Computed values

ordered K0.25Rb0.75H in Pm-3m by TPSS -> hole effective mass mh* harmonically averaged over directions 0.932 m0
Ta2NbB2 in P4/mbm by DFT-PBE -> computed Eg 0.00 eV
W3MoSe8 in P-6m2, neutral Se vacancy (site 4 of 4), 36-atom cell, from the pure elements by PBE+D3(BJ) -> defect formation energy 3.16 eV
PdRbCsCl6 in F-43m by DFT (r2SCAN) (remark: doubtful) -> hole effective mass mh* harmonically averaged over directions 1.750 m0
cubic spinel Al2ZnS4, O_{i}^0 center, 28-atom cell, μi = μi(pure element) by DFT (r2SCAN) (remark: doubtful) -> defect formation energy -0.59 eV
ScGe2SbS5 in P3m1, two-dimensional crystal, 1-layer by optB88-vdW (remark: doubtful: it includes the strain energy of another functional's geometry) -> ΔEf -0.88 eV atom⁻¹
RuNiSi4 in R-3m by DFT-PBEsol -> ΔEf -0.41 eV atom⁻¹
ordered Hg0.5Zn0.5Te in P3m1, (11-20) slab, slab thickness = 4.4 Å by DFT-PBEsol -> specific surface energy 0.17 J m-2
2H-GaAs, (10-10) slab, slab thickness = 14.0 Å by DFT-PBEsol -> ionization potential (IP) 4.93 eV; vs experiment: GaAs (F-43m): ionisation energy = 5.4 eV (clean surface prepared in UHV, approximate)
Al4CuRu in P4/mmm, C_{i}^0 center, 24-atom supercell by DFT (r2SCAN) -> density of states N(E) averaged over approximately EF ± 0.4 eV 0.311 states/eV per atom
ordered Ba0.5Sr0.5ZrO3 in Fm-3m by RPBE -> effective mass of electrons 0.52 m0
Al5Mg in C2/m, (010) slab, slab thickness = 8.8 Å by MEAM (force field) -> specific surface energy 0.80 J m-2